[EAM (force field)] TiCoCuAl (space group Pmm2) (remark: doubtful: it relaxed to a cell whose proportions differ from the given one's by over 8%): compression modulus = 102 GPa
[PET-OMat-S (machine-learned potential)] In2Al4P3As3 (space group Cm): compression modulus = 67 GPa
[DFT (PBEsol)] AlN₅Sc₄ (space group C2/m): compression modulus = 217 GPa
[PET-OMat-S (machine-learned potential)] Co₄Fe₈NiPd₃ (space group Pmm2): compression modulus = 106 GPa
[PET-MAD-S 1.6 (machine-learned potential)] Hf₄N₅Ti (space group I4/mmm): compression modulus = 230 GPa
[PET-MAD-S 1.6 (machine-learned potential)] InMg (space group R3̄m): compression modulus = 44 GPa
[vdW-DF2] Sn3PbS4 (space group Pm-3m): compression modulus = 43 GPa
[SevenNet-l3i5 (machine-learned potential)] LaAgF4 (space group R-3m): compression modulus = 56 GPa
[DFT (PBEsol)] Mg₃O₈SiSnZn (space group R3m): compression modulus = 161 GPa
[DFT (PBE)] In₂PSb (space group Pmn2₁): compression modulus = 46 GPa
[DFT (PBE)] CdLi₄P₂ (space group R3̄m): compression modulus = 34 GPa
[DFT-LDA] Co₃RuSi₈ (space group Pm3̄m): compression modulus = 201 GPa